Calculated properties

Calculations on bilayer MnPS4 with r2SCAN+rVV10 yield a normal traction–separation stiffness of 47.1 GPa/nm, a shear stiffness of 16.9 GPa/nm and an interlayer distance between facing atomic planes of 2.22 Å. With r2SCAN+rVV10, we obtain for ZnPS3 in bilayer form a normal traction–separation stiffness of 54.5 GPa/nm, a shear stiffness of 12.3 GPa/nm and an interlayer distance between facing atomic planes of 3.28 Å. Calculations on LaHBr2 in bilayer form with r2SCAN+rVV10 (remark: this method failed a lab check: normal stiffness) yield a normal traction–separation stiffness of 37.8 GPa/nm. Calculations on NiTe in bilayer form with r2SCAN+rVV10 yield a normal traction–separation stiffness of 106 GPa/nm, a shear stiffness of 30.0 GPa/nm and an interlayer distance between facing atomic planes of 2.97 Å. Calculations on PtSeS in bilayer form with r2SCAN+rVV10 yield a normal traction–separation stiffness of 41.3 GPa/nm, a shear stiffness of 38.2 GPa/nm and an interlayer distance between facing atomic planes of 2.76 Å. With r2SCAN+rVV10, we obtain for LaI3 in bilayer form (remark: this method failed a lab check: normal stiffness) a normal traction–separation stiffness of 34.9 GPa/nm. Calculations on MoO2Br2 in bilayer form with r2SCAN+rVV10 (remark: this method failed a lab check: normal stiffness) yield a normal traction–separation stiffness of 42.4 GPa/nm. Calculations on Bi3Se4 in bilayer form with r2SCAN+rVV10 yield a normal traction–separation stiffness of 32.4 GPa/nm, a shear stiffness of 17.0 GPa/nm and an interlayer distance between facing atomic planes of 2.69 Å. With r2SCAN+rVV10, we obtain for bilayer HgBi2S4 (remark: this method failed a lab check: normal stiffness) a normal traction–separation stiffness of 107 GPa/nm. With r2SCAN+rVV10, we obtain for TaCoTe4 in bilayer form a normal traction–separation stiffness of 55.2 GPa/nm, a shear stiffness of 19.4 GPa/nm and an interlayer distance between facing atomic planes of 2.89 Å. Calculations on TaTe4Cl in bilayer form with r2SCAN+rVV10 yield a normal traction–separation stiffness of 48.7 GPa/nm, a shear stiffness of 15.5 GPa/nm and an interlayer distance between facing atomic planes of 2.05 Å. Calculations on bilayer MoSe2 with r2SCAN+rVV10 yield a normal traction–separation stiffness of 70.4 GPa/nm, a shear stiffness of 23.6 GPa/nm and an interlayer distance between facing atomic planes of 3.24 Å. Calculations on NbO2I in bilayer form with r2SCAN+rVV10 (remark: this method failed a lab check: normal stiffness) yield a normal traction–separation stiffness of 40.9 GPa/nm. Calculations on FeNiTe4 in bilayer form with r2SCAN+rVV10 yield a normal traction–separation stiffness of 99.1 GPa/nm, a shear stiffness of 22.6 GPa/nm and an interlayer distance between facing atomic planes of 2.82 Å. With r2SCAN+rVV10, we obtain for bilayer NbRuTe4 a normal traction–separation stiffness of 52.0 GPa/nm, a shear stiffness of 23.2 GPa/nm and an interlayer distance between facing atomic planes of 2.63 Å. Calculations on bilayer TaCo2Te2 with r2SCAN+rVV10 yield a normal traction–separation stiffness of 54.5 GPa/nm, a shear stiffness of 13.7 GPa/nm and an interlayer distance between facing atomic planes of 3.54 Å.